Calculated properties

SnSi₂ (space group P3̄m1) was studied in PET-OMAD-S (machine-learned potential), where its Hill-averaged shear modulus GH equals 32.77 GPa, its polycrystalline Young's modulus (Hill) equals 84.18 GPa, its elastic constant C11 equals 112.8 GPa, its elastic constant C12 equals 43.18 GPa, its elastic constant C13 equals 37.13 GPa and its elastic constant C33 equals 125.0 GPa. MgAgP (space group P6̄2m) was studied in PBE, where its Hill-averaged shear modulus GH equals 22.15 GPa, its polycrystalline Young's modulus (Hill) equals 60.77 GPa, its elastic constant C11 equals 128.6 GPa, its elastic constant C12 equals 71.56 GPa, its elastic constant C13 equals 46.33 GPa and its elastic constant C33 equals 128.8 GPa. InCuO (space group C2/m) was studied in SevenNet-l3i5 (machine-learned potential), where its Hill-averaged shear modulus GH equals 10.55 GPa and its polycrystalline Young's modulus (Hill) equals 29.90 GPa. Within PET-MAD-S 1.6 (machine-learned potential), WC-type TaC is found to have a Hill-averaged shear modulus GH of 120.5 GPa, a polycrystalline Young's modulus (Hill) of 305.8 GPa and an E − E_rocksalt of 443.5 meV/atom. As measured, TaC (B1, Fm-3m) has a shear modulus of 220 GPa (300 K). As measured, TaC (Fm-3m) has a Young's modulus of 560 GPa. Within SevenNet-l3i5 (machine-learned potential), CoAg (space group Cmmm) is found to have a Hill-averaged shear modulus GH of 33.45 GPa, a polycrystalline Young's modulus (Hill) of 92.95 GPa, a Hill-averaged Poisson ratio of 0.389, a speed of sound (longitudinal, polycrystalline) of 4.398 km/s, an aggregate shear-wave velocity VS of 1.873 km/s and an elastic Debye temperature θD of 258.4 K. Within MACE-MPA-0 (machine-learned potential), Ba3ZrPb2O9 (space group P4/mmm) is found to have a Hill-averaged shear modulus GH of 61.49 GPa, a polycrystalline Young's modulus (Hill) of 156.1 GPa, an elastic constant C11 of 212.1 GPa, an elastic constant C12 of 62.38 GPa, an elastic constant C13 of 63.09 GPa and an elastic constant C33 of 215.0 GPa. Within PET-OMat-S (machine-learned potential), double perovskite Cs₂AgAsBr₆ is found to have a Hill-averaged shear modulus GH of 8.50 GPa, a polycrystalline Young's modulus (Hill) of 22.77 GPa, an elastic constant C11 of 32.98 GPa, an elastic constant C12 of 18.89 GPa, an elastic constant C44 of 9.64 GPa and a Hill-averaged Poisson ratio of 0.339. Within PET-OMat-S (machine-learned potential), NaLaVO₄ (space group I4mm) is found to have a Hill-averaged shear modulus GH of 53.89 GPa, a polycrystalline Young's modulus (Hill) of 140.9 GPa, an elastic constant C11 of 207.9 GPa, an elastic constant C12 of 45.58 GPa, an elastic constant C13 of 102.5 GPa and an elastic constant C33 of 186.0 GPa. Within MACE-MPA-0 (machine-learned potential), CdMn₃Te₄ (space group P3̄m1) is found to have a Hill-averaged shear modulus GH of 14.17 GPa, a polycrystalline Young's modulus (Hill) of 38.27 GPa, an elastic constant C11 of 65.09 GPa, an elastic constant C12 of 36.95 GPa, an elastic constant C13 of 31.62 GPa and an elastic constant C33 of 54.64 GPa. Within MACE-MPA-0 (machine-learned potential), Mg₃SeTe₂ (space group P3m1) is found to have a Hill-averaged shear modulus GH of 13.71 GPa, a polycrystalline Young's modulus (Hill) of 36.98 GPa, an elastic constant C11 of 62.80 GPa, an elastic constant C12 of 31.16 GPa, an elastic constant C13 of 26.92 GPa and an elastic constant C33 of 69.98 GPa. Within PET-OMat-S (machine-learned potential), Mg3NH3 (space group Pm-3m) is found to have a Hill-averaged shear modulus GH of 66.32 GPa, a polycrystalline Young's modulus (Hill) of 156.0 GPa, an elastic constant C11 of 162.5 GPa, an elastic constant C12 of 39.25 GPa and an elastic constant C44 of 69.64 GPa. Within PET-OMAD-S (machine-learned potential), BiIn₃Se₂Te₄ (space group Imm2) is found to have a Hill-averaged shear modulus GH of 13.28 GPa, a polycrystalline Young's modulus (Hill) of 36.41 GPa, a Hill-averaged Poisson ratio of 0.371, a speed of sound (longitudinal, polycrystalline) of 3.013 km/s, an aggregate shear-wave velocity VS of 1.362 km/s and an elastic Debye temperature θD of 150.0 K. RuCoIrSi₆ (space group I4mm) was studied in MACE-MPA-0 (machine-learned potential), where its Hill-averaged shear modulus GH equals 30.68 GPa, its polycrystalline Young's modulus (Hill) equals 86.85 GPa, its elastic constant C11 equals 207.1 GPa, its elastic constant C12 equals 131.4 GPa, its elastic constant C13 equals 168.1 GPa and its elastic constant C33 equals 210.3 GPa. Within PET-OMat-S (machine-learned potential), CsLiCoF₄ (space group P4/mmm) (remark: not the ground state) is found to have a Hill-averaged shear modulus GH of 8.90 GPa, a polycrystalline Young's modulus (Hill) of 24.61 GPa, an elastic constant C11 of 95.63 GPa, an elastic constant C12 of 31.21 GPa, an elastic constant C13 of 12.12 GPa and an elastic constant C33 of 42.36 GPa. Within PBE+D3(BJ), InTe (space group P6₃/mmc) is found to have a Hill-averaged shear modulus GH of 12.79 GPa, a polycrystalline Young's modulus (Hill) of 32.33 GPa, an elastic constant C11 of 49.99 GPa, an elastic constant C12 of 16.28 GPa and an elastic constant C13 of 10.64 GPa. Within MACE-MPA-0+D3(BJ) (machine-learned potential), BiSb3SeTe5 (space group R3m) is found to have a Hill-averaged shear modulus GH of 18.11 GPa, a polycrystalline Young's modulus (Hill) of 46.73 GPa, an elastic constant C11 of 69.56 GPa, an elastic constant C12 of 23.10 GPa, an elastic constant C13 of 28.21 GPa and an elastic constant C33 of 42.72 GPa. Y₅InN₆ (space group C2/m) was studied in PET-MAD-S 1.6 (machine-learned potential), where its Hill-averaged shear modulus GH equals 102.2 GPa and its polycrystalline Young's modulus (Hill) equals 251.6 GPa. Hf₂TiO₆ (space group Immm) was studied in SevenNet-0 (machine-learned potential), where its Hill-averaged shear modulus GH equals 82.76 GPa, its polycrystalline Young's modulus (Hill) equals 222.0 GPa, its Hill-averaged Poisson ratio equals 0.341, its speed of sound (longitudinal, polycrystalline) equals 6.212 km/s, its aggregate shear-wave velocity VS equals 3.051 km/s and its elastic Debye temperature θD equals 467.4 K. Within PBEsol, beta-HgS is found to have a Hill-averaged shear modulus GH of 15.21 GPa, a polycrystalline Young's modulus (Hill) of 42.09 GPa, an elastic constant C11 of 70.44 GPa, an elastic constant C12 of 55.01 GPa, an elastic constant C44 of 23.91 GPa and a Hill-averaged Poisson ratio of 0.383. Measurements on it find a C11 of 81.3 GPa (β, 300 K), a C12 of 62.2 GPa (β, 300 K) and a C44 of 26.4 GPa (cubic). Within PBEsol, Ga3SbAs2 (space group Imm2) is found to have a Hill-averaged shear modulus GH of 38.24 GPa and a polycrystalline Young's modulus (Hill) of 95.10 GPa. ordered Ge₀.₉Si₀.₁ (space group R3m) was studied in GFN1-xTB (tight binding), where its Hill-averaged shear modulus GH equals 34.54 GPa, its polycrystalline Young's modulus (Hill) equals 88.85 GPa, its elastic constant C11 equals 119.6 GPa, its elastic constant C12 equals 46.66 GPa, its elastic constant C13 equals 41.72 GPa and its elastic constant C33 equals 124.4 GPa. Sr₂TiN₂Cl₂ (space group I4/mmm) was studied in SevenNet-0 (machine-learned potential), where its Hill-averaged shear modulus GH equals 33.77 GPa, its polycrystalline Young's modulus (Hill) equals 82.97 GPa, its elastic constant C11 equals 163.4 GPa, its elastic constant C12 equals 66.60 GPa, its elastic constant C13 equals 22.03 GPa and its elastic constant C33 equals 39.32 GPa. YAlN2 (space group P3m1) was studied in PET-OMAD-S (machine-learned potential), where its Hill-averaged shear modulus GH equals 24.01 GPa, its polycrystalline Young's modulus (Hill) equals 67.68 GPa, its elastic constant C11 equals 176.1 GPa, its elastic constant C12 equals 81.89 GPa, its elastic constant C13 equals 103.4 GPa and its elastic constant C33 equals 200.9 GPa. Within SevenNet-0 (machine-learned potential), ScBi₂AlO₆ (space group R3) is found to have a Hill-averaged shear modulus GH of 50.49 GPa, a polycrystalline Young's modulus (Hill) of 130.1 GPa, an elastic constant C11 of 206.5 GPa, an elastic constant C12 of 98.59 GPa, an elastic constant C13 of 46.10 GPa and an elastic constant C33 of 153.2 GPa. Ca6BiPbN2 (space group Fm-3m) was studied in PET-OMat-S (machine-learned potential), where its Hill-averaged shear modulus GH equals 41.23 GPa, its polycrystalline Young's modulus (Hill) equals 98.07 GPa, its elastic constant C11 equals 100.3 GPa, its elastic constant C12 equals 28.75 GPa, its elastic constant C44 equals 45.35 GPa and its Hill-averaged Poisson ratio equals 0.189. Al₃As₃N₈ (space group Pm) was studied in PET-OMat-S (machine-learned potential), where its Hill-averaged shear modulus GH equals 73.48 GPa and its polycrystalline Young's modulus (Hill) equals 183.7 GPa. In₃As₂Sb (space group I4̄m2) was studied in PET-OMAD-S (machine-learned potential), where its Hill-averaged shear modulus GH equals 21.81 GPa, its polycrystalline Young's modulus (Hill) equals 56.83 GPa, its elastic constant C11 equals 82.70 GPa, its elastic constant C12 equals 22.99 GPa, its elastic constant C13 equals 38.83 GPa and its elastic constant C33 equals 65.67 GPa. Na2SbNbO6 (space group P4/mmm) was studied in MACE-MPA-0 (machine-learned potential), where its Hill-averaged shear modulus GH equals 101.1 GPa, its polycrystalline Young's modulus (Hill) equals 251.8 GPa, its elastic constant C11 equals 353.6 GPa, its elastic constant C12 equals 64.11 GPa, its elastic constant C13 equals 66.16 GPa and its elastic constant C33 equals 383.2 GPa. zinc-blende Si₀.₅Ge₀.₅ (space group F4̄3m) was studied in r2SCAN, where its Hill-averaged shear modulus GH equals 63.19 GPa, its polycrystalline Young's modulus (Hill) equals 152.2 GPa, its elastic constant C11 equals 149.2 GPa, its elastic constant C12 equals 54.07 GPa and its elastic constant C44 equals 76.40 GPa. Al₄PN₃ (space group P4̄3m) was studied in PBEsol, where its Hill-averaged shear modulus GH equals 82.86 GPa, its polycrystalline Young's modulus (Hill) equals 211.1 GPa, its elastic constant C11 equals 224.6 GPa, its elastic constant C12 equals 120.7 GPa, its elastic constant C44 equals 113.3 GPa and its Hill-averaged Poisson ratio equals 0.274. Within PET-OMat-S (machine-learned potential), InBAsP (space group Pmm2) is found to have a Hill-averaged shear modulus GH of 25.27 GPa and a polycrystalline Young's modulus (Hill) of 68.67 GPa. Within PBEsol, Ca₂ZnN₂ (space group I4/mmm) is found to have a Hill-averaged shear modulus GH of 48.14 GPa, a polycrystalline Young's modulus (Hill) of 122.1 GPa, an elastic constant C11 of 160.1 GPa, an elastic constant C12 of 35.37 GPa and an elastic constant C13 of 43.87 GPa.